Computed values

Task: estimate the BEEF-vdW result for Ca3ZnO [Pm-3m].
Answer: density of states within about 0.2 eV of the Fermi level 0.620 states/eV per atom, shear modulus (Hill average) 30.38 GPa, Young's modulus (Hill average) 73.94 GPa, elastic constant C11 71.42 GPa, elastic constant C12 29.59 GPa and elastic constant C44 39.02 GPa